DFT results

We ran HISS on a near-interface O vacancy in the nitrided SiO2/4H-SiC system on the polar (0001) and (000-1) faces (defect 5.4 Å deep in amorphous SiO2 from interface no. 2, nitridated SiO2 on the C face of (000-1) 4H-SiC, at a site bound to 2 Si) (remark: one site in one model; a metastable level in HSE06; a lower state of another sort isn't counted; the same calculation in HSE06 missed its lab check) and found that its position of the +1/0 charge transition level relative to the valence-band maximum of 4H-SiC is 0.98 eV.